Calculated properties

Compound  Space group  System  Method  Lowest zone-centre optic mode frequency (negative when imaginary) [cm^-1]
tetragonal Bi2Cu2O2SSe  #99  -2.4% strain applied along the [001] axis  HSE06+D3(BJ)  60.08